Calculations on a Hf atom (bonded to 4 Cl, and to 2 O of the surface) of intact adsorbed HfCl4 on non-crystalline HfO2 carrying 6.7 OH per nm² of surface (surface coverage 0.84 nm⁻²) with PBEsol ΔSCF on r2SCAN+rVV10 geometries (remark: its lab check passed, but had no case like this; one small patch, and a learned potential made the glass; less sure for a transition metal in a compound) yield an EB(Hf 4f7/2) − EB(substrate Hf 4f7/2) of 1.12 eV.